Simulation summary

compound; symmetry; method; misfit strain for the best symmetry-preserving match to Ni(111) [%]; smallest commensurate supercell area on Ni(111) with at most 2% strain [Å²]; ε_misfit for the best simple lattice match to Ni(111) without symmetry breaking [%]; lattice mismatch strain with Ni(111) at the best simple match [%]
CrMoO3; R-3, no. 148; r²SCAN+U; 3.4; 68; 3.4; 3.4
AcCrO3; Pm-3m; r²SCAN+U; 11.7; 84; 11.7; 11.7